Calculated properties

r²SCAN gives In2GaP2Sb (I-4m2) (remark: without LO-TO splitting) a highest phonon wavenumber at q = 0 (without LO–TO splitting) of 317 1/cm.

PBEsol gives KLaTi2O6 (No. 12) (uniaxial strain ε = +2% along [010]) (remark: without LO-TO splitting) a highest phonon wavenumber at q = 0 (without LO–TO splitting) of 829 1/cm.

PBEsol predicts that InB4NAs4 (No. 160) (remark: without LO-TO splitting) has a highest phonon wavenumber at q = 0 (without LO–TO splitting) of 954 1/cm.

r²SCAN predicts that L21 ScCu2Al (remark: without LO-TO splitting) has a highest phonon wavenumber at q = 0 (without LO–TO splitting) of 291 1/cm.

HSE06 gives Ti3Pt2CoAl3 (No. 189) (remark: without LO-TO splitting) a highest phonon wavenumber at q = 0 (without LO–TO splitting) of 390 1/cm.

HSE06 gives Ca2N2Cl (No. 15) (remark: without LO-TO splitting) a highest phonon wavenumber at q = 0 (without LO–TO splitting) of 1330 1/cm.

PBEsol predicts that In3Ga5P2As6 (No. 160) (sheared by +2.4% between the [1-100] and [0001] axes) (remark: without LO-TO splitting) has a highest phonon wavenumber at q = 0 (without LO–TO splitting) of 348 1/cm.

PBEsol predicts that YSc2In3S6 (No. 12) (remark: without LO-TO splitting) has a highest phonon wavenumber at q = 0 (without LO–TO splitting) of 292 1/cm.